{"compound": "bixbyite In2O3", "system": "As_O, Δμi = 0 for all elements, relative to the elemental phases", "method": "HSE06", "remark": "not checked against measurements", "formation energy with Fermi level in mid gap [eV]": 2.74, "most stable charge with Fermi level in mid gap [e]": 5, "formation energy with Fermi level at valence band top (charge +5) [eV]": -3.77, "formation energy with Fermi level at valence band top (charge +3) [eV]": -0.60, "formation energy with Fermi level at valence band top (charge +1) [eV]": 3.38}
{"compound": "amorphous InGaZnO_x (In/Ga/Zn molar ratio 1/4/1)", "system": "nearest metal to an H on metal at interstitial H (charge -1)", "method": "r2SCAN ΔSCF", "remark": "not checked against measurements; a learned potential made the glass; some sites include a lasting rearrangement of the glass; most sites probably have a lower form", "scatter (1σ) of the core-level Ga 2p binding-energy shift (over 21 sites where that is Ga) [eV]": 0.26, "scatter (1σ) of the core-level In 3d binding-energy shift (over 6 sites where that is In) [eV]": 0.28, "scatter (1σ) of the core-level Zn 2p binding-energy shift (over 5 sites where that is Zn) [eV]": 0.32}
{"compound": "α-cristobalite SiO2(101) with a surface Cl concentration of 4.9 × 10¹⁴ atoms/cm²", "system": "etch step (*O)SiCl3 + HF(g) → *OH + SiCl3F(g) (HF breaking the last Si-O back bond; once the site has reacted with 2 HCl), simulation cell of 1.63 nm²", "method": "HSE06-D3(BJ)//r2SCAN+rVV10", "computed gap of the thin slab with its surface states (before the step) [eV]": 7.47, "highest occupied level of the slab (before the step, relative to vacuum) [eV]": -8.94, "lowest unoccupied level of the slab (before the step, relative to vacuum) [eV]": -1.47, "computed gap of the thin slab with its surface states (at the transition state) [eV]": 5.99, "computed gap of the thin slab with its surface states (after the step, with any gaseous product gone) [eV]": 7.68, "highest occupied level of the slab (after the step, with any gaseous product gone, relative to vacuum) [eV]": -9.23}
{"compound": "Al-terminated D0₂₃-ZrAl3(110) with adsorbed Al(N(CH3)2)3Cl", "method": "rev-vdW-DF2", "net Bader charge on the adsorbate [e]": -1.17, "work function change on adsorption (one adsorbate per 2.45 nm²) [eV]": -0.25, "highest harmonic wavenumber of the adsorbate [cm-1]": 3064}
{"compound": "2H-AlN", "system": "Ca_Al–Be_Al, most stable configuration of each charge state", "method": "r²SCAN", "remark": "the pair may not be bound; not checked against measurements", "lowest principal value of the elastic dipole (positive if it expands the crystal) (charge -2, Fermi level at the valence band top) [eV]": -3.4, "middle principal value of the elastic dipole (positive if it expands the crystal) (charge -2, Fermi level at the valence band top) [eV]": 20.3, "highest principal value of the elastic dipole (positive if it expands the crystal) (charge -2, Fermi level at the valence band top) [eV]": 20.4}
{"compound": "zinc-blende GaSb", "space_group": "#216", "system": "gallium monovacancy (V_Ga), [defect] = 1×10²⁰ cm⁻³, q = -3, ignoring scattering from mobile carriers", "method": "r2SCAN + T-matrix and Boltzmann transport", "remark": "this method missed its lab check on dopants that give free carriers; the defect's scattering is probably a little low; a lower structure may have been missed; this charge state may not be the stable one", "mean phonon-defect scattering rate (0.5 THz) [ns⁻¹]": 0.41, "mean phonon-defect scattering rate (1 THz) [ns⁻¹]": 10, "mean phonon-defect scattering rate (1.5 THz) [ns⁻¹]": 60, "mean phonon-defect scattering rate (2 THz) [ns⁻¹]": 71, "mean phonon-defect scattering rate (3 THz) [ns⁻¹]": 160}
{"compound": "melt-quenched amorphous InGaZnO4 (quench rate 3 K/ps)", "system": "In atom (neighbours O at 2.12, 2.17, 2.20, 2.22, 2.23 and 2.29 Å; nearest metal Ga at 3.03 Å; 4.52 Å from the defect) at an O vacancy with one H 2.8 Å away (charge 0; as H on metal; the missing O was bonded to 1 Ga and 3 Zn; the metals nearest to the vacant site are Zn at 1.9 Å, In at 2.2 Å, Zn at 2.6 Å, Zn at 2.7 Å and Zn at 3.1 Å)", "method": "LAK on r2SCAN geometries", "remark": "not checked against measurements; a learned potential made the glass; it may ionize in a larger cell; the isotropic part lacks core polarization; this form is never the stable one in HSE06", "isotropic ¹¹⁵In hyperfine coupling [MHz]": 94.0, "principal ¹¹⁵In hyperfine value (smallest in size) [MHz]": 93.0, "principal ¹¹⁵In hyperfine value (middle in size) [MHz]": 94.0, "principal ¹¹⁵In hyperfine value (largest in size) [MHz]": 95.0}
{"compound": "α-Al2O3", "system": "La_Al–C_O, most stable configuration of each charge state", "method": "DD-r2SCAN", "remark": "its two charges lie on unlike sites or axes; not checked against measurements", "transition level above valence band (0/-1) [eV]": 5.43, "pressure coefficient of the transition level's height above the valence band (0/-1) [meV/GPa]": 16, "pressure coefficient of the transition level's depth below the conduction band (0/-1) [meV/GPa]": 34}
{"compound": "Ti adatom on Si/Ti-terminated C54 TiSi2(100)", "system": "simple bulk cut, cell setting with c > b > a", "method": "RPBE + transition-state theory with r2SCAN vibrations", "remark": "the same calculation in r2SCAN missed its lab check on pure metals' adatoms; a lower path may exist; may depend on the cell's size; may not be converged with the cell's size; uses lower magnetic states in which it wasn't relaxed; this ideal face wouldn't be stable in equilibrium; the path runs obliquely to this direction", "log10 of the defect's own diffusion coefficient in cm²/s at 300 °C (along [0-11])": -18.0}
{"compound": "indium zinc oxide (amorphous, 2 In per 1 Zn)", "system": "O atom (bonded to 4 In and 1 Zn; to 3 In and 1 Zn without the defect; 2.90 Å from the defect) at an O vacancy with one H 3.8 Å away (charge -1; as H on metal; the missing O was bonded to 3 In and 1 Zn; the metals nearest to the vacant site are Zn at 1.8 Å, In at 1.8 Å, In at 2.2 Å, Zn at 2.9 Å and In at 3.2 Å)", "method": "HSE06 on r2SCAN geometries", "remark": "such values missed their lab check; a learned potential made the glass; it may ionize in a larger cell; metals trap two of the electrons, and in HSE06 such forms are almost never as stable as charge +1", "quadrupole coupling C_Q of ¹⁷O [MHz]": -1.99}
{"compound": "Aurivillius-phase SrBi2Ta2O9", "space_group": "#36", "system": "Pt_i", "method": "r²SCAN", "remark": "a lower state may be missing; the spin is unsure", "unpaired electrons (charge +5)": 1, "unpaired electrons (charge +4)": 0.0, "unpaired electrons (charge +2)": 0.0, "local moment on the Pt atom (charge +5, in its PAW sphere) [μB]": 0.29}
{"compound": "non-crystalline Ga2O3", "system": "O vacancy with one H 2.1 Å away (charge 0; as H on metal; the missing O was bonded to 3 Ga; the metals nearest to the vacant site are Ga at 1.1 Å, Ga at 1.8 Å, Ga at 3.0 Å, Ga at 3.5 Å and Ga at 3.7 Å)", "method": "HSE06 on r2SCAN geometries", "remark": "not checked against measurements; a learned potential made the glass; this form is never the stable one in HSE06", "standard deviation of the whole ESR pattern from In, Ga and H hyperfine splittings [mT]": 41.4, "standard deviation of the whole ESR pattern from In, Ga and H hyperfine splittings (without the nucleus that adds most) [mT]": 7.4, "participation ratio of the spin (as a share of a cell of about 180 atoms)": 0.035}
{"compound": "beta-Si3N4", "system": "O_N–B_Si, N site, CN = 3 (Si), d_avg = 1.74 Å, M = 1 μB (q = -1), 0 μB (q = -2), metastable at q = -2", "method": "HSE06", "remark": "one charge is never the lowest (negative U); the pair isn't bound at some charges; such barriers missed their lab check, and real ones can be far lower", "classical capture barrier from the configuration-coordinate curves (electron capture at charge -1) [eV]": 0.17, "Marcus capture barrier (electron capture at charge -1) [eV]": 0.17, "Marcus capture barrier (hole capture at charge -2) [eV]": 2.13}
{"compound": "rhombohedral LaAlO3", "space_group": "#167", "system": "H_i–Va_La, charge -2, C2 symmetry, local vibrational mode: the 2nd highest of 2, a bend or wag of H across its bond to O", "method": "RPBE at r2SCAN's lattice", "harmonic wavenumber [cm-1]": 945}
{"compound": "HfN", "space_group": "#225", "system": "Sb dissolved, chemical potentials bounded by the elemental phases or spontaneous vacancy formation, competing compounds not considered", "method": "PBEsol on r2SCAN geometries", "remark": "the same calculation in r2SCAN missed its lab check", "equilibrium activation energy of diffusion by Hf vacancies, from its most stable site (Hf-rich) [eV]": 6.48, "equilibrium activation energy of diffusion by N vacancies, from its most stable site (Hf-rich) [eV]": 2.96, "equilibrium activation energy of diffusion by Hf vacancies, from its most stable site (N-rich) [eV]": 4.55, "equilibrium activation energy of diffusion by N vacancies, from its most stable site (N-rich) [eV]": 8.62}
{"compound": "F-adsorbed Ag(100) (θ = 0.8 F/nm², initially adsorbate-free surface)", "system": "removal of one surface atom as Ag(g), surface area of 1.33 nm² per cell", "method": "rev-vdW-DF2//r2SCAN+rVV10", "remark": "not checked against measurements; an upper bound", "removal energy (at the easiest site found, with any ligands taken from the surface) [eV]": 3.13}